DFT results

r2SCAN meta-GGA gives a hydrogen interstitial defect (H_i) in gallium monophosphide (charge -1, C3v symmetry, local vibrational mode: the highest of 2, mainly a stretch of Ga-H) (remark: rough, as the stretch pulls hard on its neighbours) a harm. freq. of 1323 1/cm, a harmonic wavenumber for a supercell of 64 lattice sites with single-k-point sampling of 1325 1/cm and a wavenumber ν̃ in the harmonic approximation for ²H on the defect's H site of 940 1/cm.